Within WC+SOC, ceria (CeO2) (Fm-3m) (remark: doubtful) is found to have an electron effective mass of 3.37 m_e.
LiF (6 GPa) was studied in GLLB-SC, where its electron effective mass equals 0.94 m_e.
Within optB86b-vdW, trigonal BeCdSSe (P3m1) ((0001)-plane biaxial strain: -0.75%) is found to have an electron effective mass of 0.15 m_e.
Within PBE, InAlO3 (R3m) (-2.4% biaxial strain in the (0001) plane) is found to have an electron effective mass of 0.27 m_e.
AlSb (F-43m) (+2.25% uniaxial strain along [111]) was studied in PBEsol (remark: doubtful), where its electron effective mass equals 0.37 m_e. As measured, unstrained AlSb (zincblende, F-43m) has an electron mass of 0.39 m_e (X minimum).
Within PBEsol, Ba3SrF8 (Pm-3m) is found to have an electron effective mass of 0.63 m_e.
Within optB88-vdW, rhombohedral NaNCO (R3m) ((0001)-plane biaxial strain: +2%) is found to have an electron effective mass of 0.65 m_e.
Within PBE+SOC, CdTe ((001)-plane biaxial strain: +0.5%) is found to have an electron effective mass of 0.05 m_e. In experiments on unstrained CdTe (F-43m), the electron mass is 0.096 m_e (298 K, density-of-states).